With r²SCAN, we obtain for trigonal KRhTe2 (space group P-3m1) a calculated widest gap near the Fermi level of 0.699 eV and a calculated gap between filled and empty levels of 0.699 eV. Calculations on v_B (q = 0) in tetragonal LaIr4B4 (space group P42/n) (36-atom cell, chemical potentials of the pure elements) with r2SCAN+SOC (remark: doubtful: it includes the strain energy of another functional's geometry) yield a formation energy of 1.37 eV. Calculations on an isolated sheet of monoclinic FeNiSe4 (space group C2/m) (1 monolayer) with PBEsol+DMFT yield a largest lasting moment of a d shell in the paramagnet of 1.411 μB, a largest instantaneous moment of a d shell of 2.062 μB and a mass enhancement of the quasiparticles of 2.675. Calculations on the (10-10) surface of Tl2ZrF6 (space group P-3m1) (10.5 Å film) with GW (G₀W₀@PBEsol) (remark: doubtful) yield a calculated band gap of 8.36 eV. With HSE06, we obtain for trigonal AuNiBi2(10-10) (space group P-3m1) (film thickness 7.5 Å) a density of states within about 0.2 eV of the Fermi level of 0.355 states/eV per atom. Calculations on rhombohedral Ti2RhNiSb2 (space group R3m) with PBEsol yield a density of states within about 0.2 eV of the Fermi level of 0.904 states/eV per atom, a shear modulus (Hill average) of 58.98 GPa, a Young's modulus (Hill average) of 156.0 GPa, an elastic constant C11 of 219.2 GPa, an elastic constant C12 of 107.1 GPa and an elastic constant C13 of 109.9 GPa. Calculations on monoclinic RbSnCl2I (space group P21/m) with r²SCAN yield a formation energy of -1.47 eV per atom. With HSE06, we obtain for As_Ge (site 1 of 3) in tetragonal ZrTiNi2Ge4 (space group P4mm) (substituted fraction x = 1/16) a density of states within about 0.4 eV of the Fermi level of 0.486 states/eV per atom. Calculations on a neutral Rb-on-Ag antisite in Cs3RbAg2P2 (space group Pm) (32-atom cell, from the pure elements) with SCAN+rVV10 (remark: doubtful: it includes the strain energy of another functional's geometry) yield a formation energy of 1.40 eV. With WC, we obtain for cubic SnS2 (tin(IV) sulfide) (space group Fd-3m) a formation energy of -0.44 eV per atom. Experimentally, SnS2 (P-3m1) has a formation enthalpy of -153.6 kJ/mol (298 K). Calculations on Zn_i (q = 0) in monoclinic Hg3Zn3Se4Te2 (space group Cm) (36-atom cell, chemical potentials of the pure elements) with PBEsol yield a formation energy of 0.49 eV. With r2SCAN-L, we obtain for a neutral Au-on-Ag antisite in Mg2AuAg (space group P4/mmm) (32-atom cell) a density of states within about 0.4 eV of the Fermi level of 0.283 states/eV per atom. With PBEsol, we obtain for the (10-10) facet of hexagonal TaAs (tantalum arsenide) (space group P63/mmc) (film thickness 14.4 Å) a density of states within about 0.2 eV of the Fermi level of 0.576 states/eV per atom. Calculations on BaMnGa2Ge (space group P2/m) with PBEsol+DMFT yield a largest lasting moment of a d shell in the paramagnet of 0.376 μB and a largest instantaneous moment of a d shell of 1.998 μB. Calculations on tetragonal TaW2Mo(110) (space group P4mm) (film thickness 6.7 Å) with HSE06 (remark: doubtful: it includes the strain energy of another functional's geometry) yield a surface energy of 3.58 J/m². With HSE06, we obtain for AgAu3In4O8 (space group R-3m) a hole mass (harmonic mean over directions) of 0.494 m_e and an energy of mixing from AgInO2 and AuInO2 in the R-3m structure of -11.15 meV/atom. Calculations on tetragonal In2GeTe(110) (space group I-42d) (film thickness 6.8 Å) with r²SCAN yield an ionization energy of 4.85 eV. Calculations on tetragonal BaSr2Fe2O6 (space group I4/mmm) with HISS (remark: not the ground state) yield a largest spin moment on one atom of 4.047 μB. Calculations on the (010) surface of LaTaN2O (space group Pbcm) (5.6 Å film) with vdW-DF (remark: doubtful: it includes the strain energy of another functional's geometry) yield a surface energy of 1.41 J/m². Calculations on Br substituting for I in Ba2AgO6I (space group R-3) (1 in 4) with DSH (remark: doubtful) yield a calculated widest gap near the Fermi level of 2.598 eV. With MACE-MPA-0 (machine-learned potential), we obtain for Fe3Ni2 (space group Pmna) a volume of 11.7 Å³ per atom. With PBEsol, we obtain for I_Te in hexagonal Sc2TeSe (space group P63/mmc) (substituted fraction x = 1/8) a density of states within about 0.4 eV of the Fermi level of 0.475 states/eV per atom. Calculations on trigonal TiPt3Si6 (space group P3m1) with MACE-MPA-0 (machine-learned potential) yield a volume of 16.3 Å³ per atom. With LDA, we obtain for trigonal Sr3Ag2Zn2P4 (space group P-3m1) a density of states within about 0.4 eV of the Fermi level of 0.118 states/eV per atom. Calculations on Pb substituting for Mg in MgCu5 (space group F-43m) (1 in 4) with PBEsol yield a substitution energy of 1.04 eV. With r2SCAN+rVV10+SOC, we obtain for Cd substituting for Ru in RuO2 (space group P42/mnm) (12.5% Cd) (remark: doubtful: the average over energy may be far from the value at the Fermi level itself, and can even change the other way) a density of states within about 0.4 eV of the Fermi level of 0.561 states/eV per atom. With HSE12s, we obtain for the (001) facet of orthorhombic NaCuF3 (sodium copper trifluoride) (space group Pnma) (film thickness 10.7 Å) a magnetic moment of 0.20 μB per atom. With PBEsol, we obtain for rhombohedral CsRhSe2(11-20) (space group R3m) (film thickness 5.8 Å) an ionization energy of 3.16 eV. With PET-OMAD-S (machine-learned potential), we obtain for cubic YAuAgIn (space group F-43m) a lowest optical phonon at the zone centre (negative if imaginary) of 78.30 cm⁻¹. With HSE06, we obtain for orthorhombic Sc3NiC4(100) (space group Immm) (film thickness 3.4 Å) a work function of 3.08 eV. Calculations on a neutral H interstitial in Ba2Au4Zn3Ga (space group P-4m2) (30-atom cell, from the pure elements) with r²SCAN yield a formation energy of 0.13 eV. With SG4, we obtain for the (100) surface of Cu2CdGeS4 (space group I-42m) (5.5 Å film) an ionization energy of 5.34 eV.